Calculated properties

* Hf3ZrTi2N6 (P-1, No. 2), Nb incorporated on the Ti sublattice (NbTi), sublattice concentration 1/4: r²SCAN energy of substitution 1.35 eV
* Cd3ZnS4 (P3m1), Sb substituting for Zn, under -2.4% of biaxial strain in the (0001) plane (on the ordered crystal's own axes), 1 in 4: LDA (remark: doubtful) computed maximum gap around the Fermi energy 0.753 eV
* aluminum monoxycarbide (P-6m2, No. 187), (11-20) surface, film thickness 3.5 Å: GGA-PBEsol electron affinity χ 3.36 eV
* diamond (carbon), (111) surface, 6.2 Å thick hydrogen-passivated film: AM05 (remark: doubtful) computed direct band gap 4.041 eV [experimental value: bulk C (diamond, Fd-3m): smallest direct gap = 7.02 eV (single crystal, 295 K, reflectance)]